Al13AsP10Se3 (10-10) surface (space group No. 143) by r2SCAN+rVV10 (remark: may be polar) => surface energy 1.11 J/m2
tapiolite iron(II) tantalate by r2SCAN+rVV10 => bulk modulus 212 GPa
NiAs-type niobium monosulfide (10-11) surface (space group No. 194) by r2SCAN => surface energy 0.97 J/m2
Sc16Ge11Bi (space group No. 81) by r2SCAN => net moment 0.00 μB/atom